Calculated properties

Within r2SCAN, ZrSiSb2 (Pm) is found to have an average Bader volume per Zr atom of 15.3 Å3, an average Bader volume per Si atom of 18.7 Å3 and an average Bader volume per Sb atom of 27.9 Å3.
C2H6KO10P2V2 (P-1) was studied in r2SCAN+U+rVV10, where its average Bader volume per K atom equals 20.5 Å3, its average Bader volume per V atom equals 7.2 Å3, its average Bader volume per H atom equals 5.0 Å3, its average Bader volume per C atom equals 10.4 Å3, its average Bader volume per P atom equals 3.4 Å3 and its average Bader volume per O atom equals 15.9 Å3.